Relaxed structures from a DFT study of GaSb (F-43m); under a constant hydrostatic pressure of 4 GPa, in tension along [111]

They can include metastable forms, forms that only their symmetry keeps from distorting, and reference structures, such as a clean host or a free molecule. Many lattices were held, and may come from another functional.

The crystal (GaSb), relaxed in r2SCAN with its tensile strain held at 1% and its other strains free, under a hydrostatic pressure of 4 GPa:
{"group": "R3m", "cell": {"a": 4.237, "c": 10.505}, "sites": [["Ga", "3a", 0, 0, 0.0006], ["Sb", "3a", 0, 0, 0.2494]]}

The crystal (GaSb), relaxed in r2SCAN with its tensile strain held at 2.5% and its other strains free, under a hydrostatic pressure of 4 GPa:
{"group": "R3m", "cell": {"a": 4.223, "c": 10.661}, "sites": [["Ga", "3a", 0, 0, 0.0015], ["Sb", "3a", 0, 0, 0.2485]]}

The crystal (GaSb), relaxed in r2SCAN with its tensile strain held at 5% and its other strains free, under a hydrostatic pressure of 4 GPa:
{"group": "R3m", "cell": {"a": 4.203, "c": 10.921}, "sites": [["Ga", "3a", 0, 0, 0.9973], ["Sb", "3a", 0, 0, 0.7527]]}

The crystal (GaSb), relaxed in r2SCAN with its tensile strain held at 7.5% and its other strains free, under a hydrostatic pressure of 4 GPa:
{"group": "R3m", "cell": {"a": 4.187, "c": 11.181}, "sites": [["Ga", "3a", 0, 0, 0.9964], ["Sb", "3a", 0, 0, 0.7536]]}

The crystal (GaSb), relaxed in r2SCAN with its tensile strain held at 10% and its other strains free, under a hydrostatic pressure of 4 GPa:
{"group": "R3m", "cell": {"a": 4.17, "c": 11.441}, "sites": [["Ga", "3a", 0, 0, 0.0041], ["Sb", "3a", 0, 0, 0.2459]]}

The crystal (GaSb), relaxed in r2SCAN with its tensile strain held at 12.5% and its other strains free, under a hydrostatic pressure of 4 GPa:
{"group": "R3m", "cell": {"a": 4.157, "c": 11.701}, "sites": [["Ga", "3a", 0, 0, 0.0045], ["Sb", "3a", 0, 0, 0.2455]]}

The crystal (GaSb), relaxed in r2SCAN with its tensile strain held at 15% and its other strains free, under a hydrostatic pressure of 4 GPa:
{"group": "R3m", "cell": {"a": 4.145, "c": 11.961}, "sites": [["Ga", "3a", 0, 0, 0.0048], ["Sb", "3a", 0, 0, 0.2452]]}

The crystal (GaSb), relaxed in r2SCAN with its tensile strain held at 17.5% and its other strains free, under a hydrostatic pressure of 4 GPa:
{"group": "R3m", "cell": {"a": 4.135, "c": 12.221}, "sites": [["Ga", "3a", 0, 0, 0.0046], ["Sb", "3a", 0, 0, 0.2454]]}

The crystal (GaSb), relaxed in r2SCAN with its tensile strain held at 25% and its other strains free, under a hydrostatic pressure of 4 GPa:
{"group": "R3m", "cell": {"a": 4.101, "c": 13.001}, "sites": [["Ga", "3a", 0, 0, 0.0028], ["Sb", "3a", 0, 0, 0.2472]]}

The crystal (GaSb), relaxed in r2SCAN with its tensile strain held at 20% and its other strains free, under a hydrostatic pressure of 4 GPa:
{"group": "R3m", "cell": {"a": 4.124, "c": 12.481}, "sites": [["Ga", "3a", 0, 0, 0.004], ["Sb", "3a", 0, 0, 0.246]]}

The crystal (GaSb), relaxed in r2SCAN with its tensile strain held at 22.5% and its other strains free, under a hydrostatic pressure of 4 GPa:
{"group": "R3m", "cell": {"a": 4.115, "c": 12.741}, "sites": [["Ga", "3a", 0, 0, 0.9967], ["Sb", "3a", 0, 0, 0.7533]]}

The crystal (GaSb), relaxed in PBEsol with its tensile strain held at 1% and its other strains free, under a hydrostatic pressure of 4 GPa:
{"group": "R3m", "cell": {"a": 4.218, "c": 10.46}, "sites": [["Ga", "3a", 0, 0, 0.9993], ["Sb", "3a", 0, 0, 0.7507]]}

The crystal (GaSb), relaxed in PBEsol with its tensile strain held at 2.5% and its other strains free, under a hydrostatic pressure of 4 GPa:
{"group": "R3m", "cell": {"a": 4.203, "c": 10.616}, "sites": [["Ga", "3a", 0, 0, 0.0016], ["Sb", "3a", 0, 0, 0.2484]]}

The crystal (GaSb), relaxed in PBEsol with its tensile strain held at 5% and its other strains free, under a hydrostatic pressure of 4 GPa:
{"group": "R3m", "cell": {"a": 4.182, "c": 10.875}, "sites": [["Ga", "3a", 0, 0, 0.9971], ["Sb", "3a", 0, 0, 0.7529]]}

The crystal (GaSb), relaxed in PBEsol with its tensile strain held at 7.5% and its other strains free, under a hydrostatic pressure of 4 GPa:
{"group": "R3m", "cell": {"a": 4.162, "c": 11.134}, "sites": [["Ga", "3a", 0, 0, 0.996], ["Sb", "3a", 0, 0, 0.754]]}

The crystal (GaSb), relaxed in PBEsol with its tensile strain held at 10% and its other strains free, under a hydrostatic pressure of 4 GPa:
{"group": "R3m", "cell": {"a": 4.143, "c": 11.393}, "sites": [["Ga", "3a", 0, 0, 0.9951], ["Sb", "3a", 0, 0, 0.7549]]}

The crystal (GaSb), relaxed in PBEsol with its tensile strain held at 12.5% and its other strains free, under a hydrostatic pressure of 4 GPa:
{"group": "R3m", "cell": {"a": 4.128, "c": 11.652}, "sites": [["Ga", "3a", 0, 0, 0.9945], ["Sb", "3a", 0, 0, 0.7555]]}

The crystal (GaSb), relaxed in PBEsol with its tensile strain held at 15% and its other strains free, under a hydrostatic pressure of 4 GPa:
{"group": "R3m", "cell": {"a": 4.111, "c": 11.91}, "sites": [["Ga", "3a", 0, 0, 0.9941], ["Sb", "3a", 0, 0, 0.7559]]}

The crystal (GaSb), relaxed in PBEsol with its tensile strain held at 17.5% and its other strains free, under a hydrostatic pressure of 4 GPa:
{"group": "R3m", "cell": {"a": 4.089, "c": 12.169}, "sites": [["Ga", "3a", 0, 0, 0.9935], ["Sb", "3a", 0, 0, 0.7565]]}

The crystal (GaSb), relaxed in PBEsol with its tensile strain held at 22.5% and its other strains free, under a hydrostatic pressure of 4 GPa:
{"group": "R3m", "cell": {"a": 4.031, "c": 12.687}, "sites": [["Ga", "3a", 0, 0, 0.0077], ["Sb", "3a", 0, 0, 0.2423]]}

The crystal (GaSb), relaxed in PBEsol with its tensile strain held at 25% and its other strains free, under a hydrostatic pressure of 4 GPa:
{"group": "R3m", "cell": {"a": 3.948, "c": 12.946}, "sites": [["Ga", "3a", 0, 0, 0.9892], ["Sb", "3a", 0, 0, 0.7608]]}

The crystal (GaSb), relaxed in PBEsol with its tensile strain held at 20% and its other strains free, under a hydrostatic pressure of 4 GPa:
{"group": "R3m", "cell": {"a": 4.059, "c": 12.428}, "sites": [["Ga", "3a", 0, 0, 0.0072], ["Sb", "3a", 0, 0, 0.2428]]}

The crystal (GaSb), relaxed in RPBE with its tensile strain held at 1% and its other strains free, under a hydrostatic pressure of 4 GPa:
{"group": "R3m", "cell": {"a": 4.315, "c": 10.697}, "sites": [["Ga", "3a", 0, 0, 0.9994], ["Sb", "3a", 0, 0, 0.7506]]}

The crystal (GaSb), relaxed in RPBE with its tensile strain held at 2.5% and its other strains free, under a hydrostatic pressure of 4 GPa:
{"group": "R3m", "cell": {"a": 4.301, "c": 10.856}, "sites": [["Ga", "3a", 0, 0, 0.9986], ["Sb", "3a", 0, 0, 0.7514]]}

The crystal (GaSb), relaxed in RPBE with its tensile strain held at 5% and its other strains free, under a hydrostatic pressure of 4 GPa:
{"group": "R3m", "cell": {"a": 4.282, "c": 11.121}, "sites": [["Ga", "3a", 0, 0, 0.9974], ["Sb", "3a", 0, 0, 0.7526]]}

The crystal (GaSb), relaxed in RPBE with its tensile strain held at 7.5% and its other strains free, under a hydrostatic pressure of 4 GPa:
{"group": "R3m", "cell": {"a": 4.265, "c": 11.386}, "sites": [["Ga", "3a", 0, 0, 0.9966], ["Sb", "3a", 0, 0, 0.7534]]}

The crystal (GaSb), relaxed in RPBE with its tensile strain held at 10% and its other strains free, under a hydrostatic pressure of 4 GPa:
{"group": "R3m", "cell": {"a": 4.249, "c": 11.65}, "sites": [["Ga", "3a", 0, 0, 0.0041], ["Sb", "3a", 0, 0, 0.2459]]}

The crystal (GaSb), relaxed in RPBE with its tensile strain held at 12.5% and its other strains free, under a hydrostatic pressure of 4 GPa:
{"group": "R3m", "cell": {"a": 4.233, "c": 11.915}, "sites": [["Ga", "3a", 0, 0, 0.0046], ["Sb", "3a", 0, 0, 0.2454]]}

The crystal (GaSb), relaxed in RPBE with its tensile strain held at 15% and its other strains free, under a hydrostatic pressure of 4 GPa:
{"group": "R3m", "cell": {"a": 4.222, "c": 12.18}, "sites": [["Ga", "3a", 0, 0, 0.0047], ["Sb", "3a", 0, 0, 0.2453]]}

The crystal (GaSb), relaxed in RPBE with its tensile strain held at 17.5% and its other strains free, under a hydrostatic pressure of 4 GPa:
{"group": "R3m", "cell": {"a": 4.207, "c": 12.445}, "sites": [["Ga", "3a", 0, 0, 0.0049], ["Sb", "3a", 0, 0, 0.2451]]}

The crystal (GaSb), relaxed in RPBE with its tensile strain held at 25% and its other strains free, under a hydrostatic pressure of 4 GPa:
{"group": "R3m", "cell": {"a": 4.155, "c": 13.239}, "sites": [["Ga", "3a", 0, 0, 0.996], ["Sb", "3a", 0, 0, 0.754]]}

The crystal (GaSb), relaxed in RPBE with its tensile strain held at 27.5% and its other strains free, under a hydrostatic pressure of 4 GPa:
{"group": "R3m", "cell": {"a": 4.146, "c": 13.504}, "sites": [["Ga", "3a", 0, 0, 0.9968], ["Sb", "3a", 0, 0, 0.7532]]}

The crystal (GaSb), relaxed in RPBE with its tensile strain held at 22.5% and its other strains free, under a hydrostatic pressure of 4 GPa:
{"group": "R3m", "cell": {"a": 4.176, "c": 12.974}, "sites": [["Ga", "3a", 0, 0, 0.0042], ["Sb", "3a", 0, 0, 0.2458]]}

The crystal (GaSb), relaxed in RPBE with its tensile strain held at 20% and its other strains free, under a hydrostatic pressure of 4 GPa:
{"group": "R3m", "cell": {"a": 4.191, "c": 12.71}, "sites": [["Ga", "3a", 0, 0, 0.9954], ["Sb", "3a", 0, 0, 0.7546]]}
